Cs<sub>2</sub>SrSnI<sub>6</sub> in P2<sub>1</sub>/c
functional: r²SCAN
density: 4.38 g/cm3
decomposition energy (negative if stable): -2 meV/atom
cohesive energy: 2.89 eV atom⁻¹

GeSeS<sub>2</sub> in R-3
functional: r²SCAN
density: 3.05 g/cm3
decomposition energy (negative if stable): 63 meV/atom
cohesive energy: 3.30 eV atom⁻¹